Crystal & Case & Method & Remark & A_iso(¹¹⁵In) [MHz] & ¹¹⁵In A-tensor principal value (smallest by absolute value) [MHz] & A_mid(¹¹⁵In) (hyperfine principal value of intermediate magnitude) [MHz] & Largest-magnitude principal value of the ¹¹⁵In hyperfine tensor [MHz] \\
\hline
low-density non-crystalline InGaZnO4 (mass density 4.75 g/cm³) & In atom (neighbours O at 2.11, 2.13, 2.16 and 2.31 Å; nearest metal Zn at 2.77 Å; 2.84 Å from the defect) with the most spin in its sphere at an O vacancy (charge +1; the missing O was bonded to 2 In, 1 Ga and 1 Zn; nearest metals Ga at 1.9 Å, Zn at 2.4 Å, In at 2.7 Å, In at 2.8 Å and Zn at 3.4 Å) & LAK on r²SCAN geometries & not checked against measurements; a learned potential made the glass; the isotropic part lacks core polarization; this form is never the stable one in HSE06 & 2634 & 2550 & 2558 & 2795 \\